Computed values

non-crystalline HfO₂ with 6.7 F atoms per square nanometre, reaction Hf(OCH3)3* + F* → Hf vacancy + HfF(OCH3)3(g) at a top Hf atom (originally bonded to 5 F and 1 O), 1.19 nm² cell by rev-vdW-DF2//r2SCAN+rVV10 (remark: not checked against measurements; one patch of a glass that a learned potential made; the surface is metastable, as it has a lower form) → energy to desorb the etch product 4.31 eV
MoSi2 (space group I4/mmm), free-standing 0.46 nm diameter [100] nanowire, 4 atoms per repeat, as Mo2Si2 by r2SCAN meta-GGA (remark: not checked against measurements; magnetic here, unlike the bulk, perhaps spuriously) → excess energy with respect to bulk at 0 K with metallic molybdenum as the reference for surplus atoms 1.821 eV per atom, surface energy per nominal area at 0 K (excess atoms referenced to Mo metal) 2.52 J m-2
*CH₃CH₂CH₂CH₃ → *CH₃CH₂CH₂CH₂ + *H on the Al/Ni-terminated NiAl(110) facet by harmonic transition-state theory on r2SCAN+rVV10//rev-vdW-DF2 (remark: the same calculation in rev-vdW-DF2 missed its lab check on barriers) → log₁₀ of the forward rate constant kf (s⁻¹) at 200 °C -0.2, log₁₀ of the forward rate constant kf (s⁻¹) at 300 °C 1.9, log₁₀ of the forward rate constant kf (s⁻¹) at 400 °C 3.4, log10 of the site-normalized backward rate constant in s⁻¹ at unit coverages, 300 °C 6.9, common logarithm of the reaction probability per molecule striking the surface from the gas at 300 °C -10.5
amorphous SiO₂ surface bearing 4.1 OH groups per nm², reaction O-H* + HfCp(NMe2)3 → O-Hf(C5H5)(NMe2)2* + HNMe2 (HfCp(NMe2)3 = (cyclopentadienyl)tris(dimethylamido)hafnium), 1.45 nm² cell by optB88-vdW//r2SCAN+rVV10 (remark: r2SCAN+rVV10 missed its lab check on barriers; one patch of a glass that a learned potential made; the slab has a lower form) → ΔETS (vs. separated reactants) -1.90 eV, largest barrier from any local minimum along the path 0.22 eV
gaseous Mo(cod)(CO)2⁺, cation of: dicarbonyl(1,5-cyclooctadiene)molybdenum by ωB97M-V//ωB97X-D3(BJ) → GS spin multiplicity 2
gas-phase reaction SiMeF3 → SiF3 + Me by a collision-limit estimate on PBE0-D3(BJ) (remark: not checked against measurements) → maximum possible log10 k∞ at 200 °C, k∞ in s⁻¹ -27.2, maximum possible log10 k∞ at 300 °C, k∞ in s⁻¹ -19.2, maximum possible log10 k∞ at 400 °C, k∞ in s⁻¹ -13.7
fourth transition state in the aqueous cleavage of the Si-N bond of Si(OH)2-NH in the ring Si(OH)2NH(SiH2NH)2 (a cluster model of silicon nitride) by water (helped by H3PO4), 3 further explicit waters, etchant at 1 mol/L, associative path; at this point: Si-N breaks by ωB97M-V/SMD//B3LYP-D4 → Wiberg bond index of the Si–N bond to the leaving group 0.21, IAO-derived charge of the silicon center 1.87 e, leaving N atom charge (IAO) -0.97 e
the gas-phase dissociative electron attachment e⁻ + Si(CH2Ph)Cl3 → Si(CH2Ph)Cl2 + Cl⁻ by ωB97M-V//ωB97X-D3(BJ) (remark: not checked against measurements) → 0 K thermochemical limit for the reaction 1.28 eV
hydroxylated rutile SnO2(110), with 4.7 terminal OH and 4.7 bridging OH per nm², C atom (in C3H9Si; bonded to 3 H and Si; one of 3 alike) of the adsorbed product of the step O-H* + SiMe3(NMe2) → O-SiMe3* + HNMe2, coverage 0.78 per nm² by r2SCAN+rVV10 (remark: the product may have lower forms) → r(C-H) 1.09 angstrom, r(C-Si) 1.87 angstrom, height above the topmost non-hydrogen atom of the adsorbate-free surface 2.4 angstrom
amorphous SiO₂ capped with amorphous HfO₂, O atom (bonded to 1 H at 0.96 Å, 1 Si at 1.71 Å and 1 Hf at 2.24 Å; bonded to the added H; 1.8 Å into the amorphous SiO2 from the interface) at interstitial H (charge +1; 2.3 Å into the amorphous SiO2 from the interface) in a stack by PBEsol ΔSCF on HSE06 geometries (remark: atoms' shifts narrowly missed their lab check; one small model of the interface; includes a wider rearrangement of the stack; atoms move off their sites; includes this model's interface dipole) → EB − ⟨EB⟩ for O 1s (average taken inside the amorphous HfO₂ without the defect) 3.36 eV, O 1s ΔBE (initial-state part, ref. mean BE inside a-HfO₂ without the defect) 1.86 eV, final-state contribution to the O 1s core-level shift relative to the mean line inside defect-free amorphous HfO₂ 1.50 eV
gaseous Mo(O)Me, name: methyloxomolybdenum by ωB97X-D3(BJ) → zero-point vibrational energy 1.005 eV, lowest harmonic vibrational frequency 107 cm⁻¹, largest harmonic wavenumber 3148 cm⁻¹
6-atom Fe nucleus on a Ru(0001) substrate, lowest form found, unreacted with the surface by RPBE (remark: the same calculation in r2SCAN+rVV10 missed its lab check; its magnetic state differs between methods) → energy gain per atom on clustering of isolated adatoms (positive if clustering is favourable) 0.20 eV, detachment energy of one atom to an isolated adatom 0.37 eV, E/atom above the bulk metal 0.33 eV, binding energy per atom relative to free atoms (positive = bound) 3.94 eV, ΔE of fission into supported clusters of size 3 and 3 0.63 eV
monoclinic zirconium(IV) oxide, Fe_Zr defect, charge +1, spin 5/2, about C1 symmetry, nucleus: O with 1 Fe at 1.87 Å and 2 Zr at 2.11 Å, 1.87 Å from the atom with the most spin by PBEsol on HSE06 geometries (remark: not a gapped ground state in this method) → isotropic part of the ¹⁷O hyperfine tensor -2.44 MHz, A_dip(¹⁷O) (A∥ = A_iso + 2A_dip) 2.31 MHz, nuclear quadrupole coupling constant of ¹⁷O -3.69 MHz, spin density integrated over the atom's Voronoi cell 0.098 electrons
TiBr₃_ads → TiBr₂_ads + Br_ads on aluminum-terminated Al₃Ti(110) by harmonic transition-state theory on r2SCAN+rVV10//rev-vdW-DF2 (remark: the same calculation in rev-vdW-DF2 missed its lab check on barriers; may include the slab's own magnetism; the program warned about an electronic state; no saddle was found on the path) → log₁₀ of the forward rate constant kf (s⁻¹) at 200 °C 10.6, log₁₀ of the forward rate constant kf (s⁻¹) at 300 °C 11.2, log₁₀ of the forward rate constant kf (s⁻¹) at 400 °C 11.6
one added water molecule (whole or as two hydroxyls) in amorphous Ga-Zn oxide (Ga:Zn = 1:5), charge 0, as two hydroxyls, with O bonded to Zn at 1.94 Å, Zn at 2.01 Å, Zn at 2.36 Å, and O bonded to Zn at 2.12 Å, Zn at 2.13 Å, Zn at 2.14 Å by r2SCAN meta-GGA (remark: a learned potential made the glass) → highest local vibrational mode frequency of the defect (harmonic, frozen host) 3339 cm⁻¹, mean Bader atomic charge QB of the specified O atoms -1.28 e
amorphous Ga-Zn oxide (Ga:Zn = 5:1), Ga atom (neighbours O at 1.84, 1.84, 1.86 and 1.92 Å; nearest metal Ga at 3.03 Å; 3.19 Å from the defect) at an O vacancy (charge +1; the missing O was bonded to 2 Ga and 1 Zn; nearest metals Ga at 1.8 Å, Ga at 2.1 Å, Zn at 2.4 Å, Ga at 2.8 Å and Ga at 3.2 Å) by HSE06 on r2SCAN geometries (remark: a learned potential made the glass; this form is never the stable one in HSE06) → s contribution to the local spin moment in the PAW sphere 0.004 electrons, p spin population ρp inside the atom's PAW sphere -0.001 electrons, d-projected spin population within the atomic PAW sphere 0.000 electrons
breaking of the silicon-silicon bond in SiH₂F-SiH₃ (a molecular model of silicon) by the OH⁻ ion in water, 3 further explicit waters, etchant at 1 mol/L, an alternative to the lowest path found, associative path by LC-ωPBE-D3(BJ)/SMD//B3LYP-D4 (remark: this method missed its lab check; rough, as a constrained structure stands in for a saddle) → activation free energy at 25 °C (largest rise from the reactants or any earlier minimum) 44.2 kJ mol⁻¹
2L WSe₂ (R-type, AbA BcB → AbA CaC sliding), at +2% biaxial strain, sites lettered from the bottom, anions in capitals by DFT-LDA (remark: not checked against measurements) → shear-type domain boundary energy (Frenkel-Kontorova) 1.026 eV/nm, line energy of a tensile domain wall in the Frenkel-Kontorova model 1.604 eV/nm, tensile domain wall width (Frenkel-Kontorova model) 5.52 nm
transition state of the gas-phase abstraction WH2Cp2 + H → WHCp2 + H2, doublet path by ωB97X-D3(BJ) → absolute value of the imaginary frequency 335 cm⁻¹, internuclear distance R(W–H) of the additional bond between the two reactant fragments 1.94 angstrom, Mayer bond order of the additional W–H bond between the two reactants 0.30, sum of Hirshfeld charges on the atoms of the first reactant -0.01 e, net spin population on the first reactant fragment 0.97
the gas-phase dissociative electron attachment e⁻ + OEt → C2H5 + O⁻, parent molecule: ethoxyl radical by ωB97M-V//ωB97X-D3(BJ) (remark: not checked against measurements; a structure keeps a stray imaginary mode) → 0 K thermochemical limit for the reaction 2.56 eV
a-InGaZnO₄ obtained at a quenching rate of 3 K ps⁻¹, In atom (bonded to 6 O; 2.77 Å from the defect) at interstitial H (charge +1; as a hydroxyl; nearest metals Ga at 2.3 Å, Ga at 2.7 Å, In at 2.8 Å, Zn at 2.9 Å and In at 3.0 Å) by r2SCAN meta-GGA (remark: not checked against measurements; a learned potential made the glass; includes a lasting rearrangement of the glass; without the cell's charged background, about 0.2 eV higher per unit of positive charge; with the core hole its sign may differ) → initial-state indium 1s core-electron binding energy minus its mean value in the film without defects 0.04 eV, initial-state indium 1s core-electron binding energy minus that of the same atom without the defect 0.29 eV
interstitially incorporated Cu in amorphous TeO₂, charge 0, mean over cells by r2SCAN meta-GGA (remark: a learned potential made the glass; charge or spin leaves the guest in some cells) → Bader charge of Cu at the migration saddle point 0.73 e, net spin moment at the migration saddle point 1 Bohr magnetons, d_min(Cu–X), X = any atom, migration saddle point 1.88 angstrom, E_strain(TS) of the amorphous host, migration 2.25 eV
zinc-blende SiGe (space group F-43m), Se on Si's site, an ordered alloy, net spin 1 μB at charge +1 and 0 μB at charge 0 by r2SCAN meta-GGA (remark: such values missed their lab check) → emission linewidth at 0 K for electron capture by the +1 charge state 0.06 eV, FWHM at 0 K of the luminescence from hole capture by a centre of charge 0 0.06 eV
amorphous In-Ga-Zn-O (In:Ga:Zn = 1:1:2), O atom (of a hydroxyl; neighbours Zn at 2.14 Å (which has 5 O), In at 2.18 Å (6 O), In at 2.37 Å (6 O); H at 0.967 Å; 0.97 Å from the defect) at interstitial H (charge +1; as a hydroxyl; nearest metals Zn at 2.5 Å, Zn at 2.6 Å, In at 2.7 Å, In at 2.8 Å and Ga at 2.9 Å) by HSE06 ΔSCF on r2SCAN geometries (remark: a learned potential made the glass; includes a lasting rearrangement of the glass; without the cell's charged background, about 0.2 eV higher per unit of positive charge) → O 1s chemical shift in binding energy, referenced to the average of all O sites in the defect-free film 1.56 eV